Calculated properties

At the DFT-r2SCAN level, theta-tantalum(III) nitride in P6̄m2 (+2.4% uniaxial strain along [0001]) (remark: without LO-TO splitting) shows a highest phonon wavenumber at q = 0 (without LO–TO splitting) of 508 1/cm.
At the B3PW91 level, Pb2Hg2SSe3 in Pm (on the lattice of Pb2Cd2SSe3) shows a theoretical bandgap energy of 0.00 eV.
According to DFT-PBE, hexagonal BeNd₃CrS₇ in P6₃ has a ΔHf of -1.89 eV atom⁻¹.
At the DFT-PBEsol level, BaPbRu2O6 in I-42m (remark: doubtful: it includes the strain energy of another functional's geometry) shows a ΔHf of -1.42 eV atom⁻¹.